DFT results

Task: estimate the hybrid DFT (HSE06) result for Sc on Si's site next to a vacancy of Si in 4H-SiC in P63mc (remark: Sc_Si–v_Si(-2) can rearrange into a lower defect; Sc_Si–v_Si can rearrange into a lower defect; v_Si can rearrange into a lower defect).
Answer: pairing energy for Sc_Si (q = -1) + V_Si (q = -1) → (Sc_Si-V_Si) (q = -2) (positive = bound) -0.45 eV

Task: estimate the DFT (r2SCAN) result for hexagonal LaPd5(10-11) in P6/mmm (outermost layer a half layer of Pd, subsurface Pd and Pd and, on the other side, outermost layer a half layer of Pd, subsurface LaPd2).
Answer: mean surface excess energy per unit area 1.51 J/m² and average isotropic surface stress (positive = tensile) 1.3 N/m

Task: estimate the hybrid DFT (HSE06) result for hydrogen diffusing interstitially in α-quartz germanium dioxide (q=+1) (remark: this method missed its lab check).
Answer: migration energy barrier for 3D percolation 0.31 eV

Q: What does DFT (r2SCAN) give for hexagonal Ga5IrSc3(0001) in P-62m (outermost layer 5 Ga, subsurface Sc3Ir)?
A: The work function is 4.61 eV.